First-principles data

- Ni2AgCuIn8 (P422): r2SCAN+rVV10 density of states within about 0.4 eV of the Fermi level 0.411 states/eV per atom